- a shorted capacitor of polar (Pca21) Hf0.5Zr0.5O2 (001) between Ti(0001) electrodes, 8 cation planes thick, ordered alloy, hcp Ti strained to fit the film, abrupt single-domain model, polarization counted from cubic fluorite, polarized from bottom to top, with one O moved from the film's outermost layer into the electrode at the top interface, one per 79 Å², neutral cell: spin-polarized r2SCAN+rVV10 on geometries relaxed without spin (remark: the same calculation in r2SCAN+rVV10 missed its lab check; the film became distorted at an interface) O transfer energy from the film into the electrode -0.56 eV
- short-circuited TaC(111)/Hf₀.₅Zr₀.₅O₂(001)/TaC(111) capacitor with a polar Pca2_1 film and Ta-terminated electrodes, 8 cation planes thick, ordered alloy, rock-salt TaC strained to fit the film, abrupt single-domain model, polarization counted from cubic fluorite, polarized from bottom to top, with one O moved from the film's outermost layer into the electrode at the top interface, one per 79 Å², neutral cell: PBEsol with a finer k-mesh on r2SCAN+rVV10 geometries (remark: the same calculation in r2SCAN+rVV10 missed its lab check; an electrode reconstructed; the defect may be spread over several sites) O transfer energy from the film into the electrode 2.85 eV
- ferroelectric Pca2_1 Hf₀.₅Zr₀.₅O₂(001) film sandwiched between Nb(110) electrodes under short-circuit conditions, 8 cation planes thick, ordered alloy, bcc Nb strained to fit the film, abrupt single-domain model, polarization counted from cubic fluorite, polarized from bottom to top, with one O moved from the film's outermost layer into the electrode at the bottom interface, one per 79 Å², neutral cell: PBEsol on r2SCAN+rVV10 geometries (remark: the same calculation in r2SCAN+rVV10 missed its lab check) O transfer energy from the film into the electrode 0.85 eV